4H-silicon carbide (P6₃mc, #186), interstitial B atom (Bᵢ), 4H polytype, +1 charge state, defect concentration 1×10²⁰ cm⁻³, free-carrier scattering neglected
functional: r2SCAN + T-matrix and Boltzmann transport
remark: this method missed its lab check on dopants that give free carriers; the defect's scattering is probably a little low
in-plane (⊥ c) lattice thermal conductivity at 300 K: 281 W/mK
c-axis lattice thermal conductivity κ_L at 300 K: 247 W/mK

C (Fd-3m), interstitial H, charge -1, no free-carrier scattering, 1e20 defects/cm³
functional: HSE06 (partly with r2SCAN force constants) + T-matrix and Boltzmann transport
remark: the same calculation in r2SCAN missed its lab check on dopants that give free carriers; from a small supercell, whose images affect the defect strongly
phonon thermal conductivity at 300 K including only the defect's force-constant perturbation and not its mass: 1200 W/mK

rutile tin dioxide, Fe on the Sn site (Fe_Sn), charge state +1, 3 unpaired electrons, free-carrier scattering neglected, defect concentration 1 × 10²⁰ cm⁻³, directionally averaged
functional: r2SCAN + T-matrix and Boltzmann transport
remark: this method missed its lab check on dopants that give free carriers; the defect's scattering is probably a little low; leaves out scattering by the defect's spin or reorientation; the change in the bonds probably reaches beyond the atoms calculated
phonon thermal conductivity at 300 K with defect-induced force-constant changes but no mass difference: 39.3 W/mK

alpha-Al2O3 (R-3c), Zr on Al's site, charge +1, no free-carrier scattering, 1e20 defects/cm³, averaged over directions
functional: HSE06 (partly with r2SCAN force constants) + T-matrix and Boltzmann transport
remark: the same calculation in r2SCAN missed its lab check on dopants that give free carriers; the defect's scattering is probably a little low
κ_lat at 300 K with boundary scattering (L = 20 nm): 10.7 W/mK
κ_lat at 300 K with boundary scattering (L = 100 nm): 16.2 W/mK
κ_lat at 300 K with boundary scattering (L = 1000 nm): 23.0 W/mK

MgO (Fm-3m), P on Mg's site, charge +3, no free-carrier scattering
functional: HSE06 (partly with r2SCAN force constants) + T-matrix and Boltzmann transport
remark: the same calculation in r2SCAN missed its lab check on dopants that give free carriers; the defect's scattering is probably a little low
κ_ph (T = 300 K, n_def = 1 × 10¹⁷ cm⁻³): 54.8 W/mK
lattice thermal conductivity (LTC) with 1 × 10^18 defects/cm^3 at T = 300 K: 54.7 W/mK
k_L (300 K, defect conc. 1e19 cm⁻³): 53.0 W/mK
phononic thermal conductivity at 300 K with 1 × 10²⁰ defects per cubic centimeter: 43.2 W/mK
lattice thermal conductivity at 300 K for a defect concentration of 1 × 10²¹ cm⁻³: 24.9 W/mK

aluminum arsenide, Sb on the Al site (Sb_Al), electrically neutral, 1x10^20 defects/cc
functional: r2SCAN + T-matrix and Boltzmann transport
remark: this method missed its lab check
κ_lat at 300 K with boundary scattering (L = 20 nm): 6.33 W/mK
κ_lat at 300 K with boundary scattering (L = 100 nm): 11.5 W/mK
κ_lat at 300 K with boundary scattering (L = 1000 nm): 16.5 W/mK

zinc oxide, vacant O lattice site, neutral defects, 1 × 10²⁰ cm⁻³, directionally averaged
functional: PBEsol (partly with r2SCAN force constants) + T-matrix and Boltzmann transport
remark: the same calculation in r2SCAN missed its lab check; a lower structure may have been missed; this charge state may not be the stable one
κ_lat at 300 K with boundary scattering (L = 20 nm): 8.53 W/mK
κ_lat at 300 K with boundary scattering (L = 100 nm): 14.9 W/mK
κ_lat at 300 K with boundary scattering (L = 1000 nm): 23.6 W/mK

boron nitride (F4̄3m, #216), P on the B site (P_B), q = +1, 1 unpaired spin, without phonon-carrier scattering
functional: r2SCAN + T-matrix and Boltzmann transport
remark: this method missed its lab check on dopants that give free carriers; the defect's scattering is probably a little low; leaves out scattering by the defect's spin or reorientation
κ_ph (T = 300 K, n_def = 1 × 10¹⁷ cm⁻³): 813 W/mK
lattice thermal conductivity (LTC) with 1 × 10^18 defects/cm^3 at T = 300 K: 801 W/mK
k_L (300 K, defect conc. 1e19 cm⁻³): 715 W/mK
phononic thermal conductivity at 300 K with 1 × 10²⁰ defects per cubic centimeter: 453 W/mK
lattice thermal conductivity at 300 K for a defect concentration of 1 × 10²¹ cm⁻³: 201 W/mK